Calculations on Ca$_2$TiSiO$_6$ (P4/mmm) (+0.5% uniaxial strain along [110]) with DFT (PBE) yield a calculated band gap of 1.75 eV.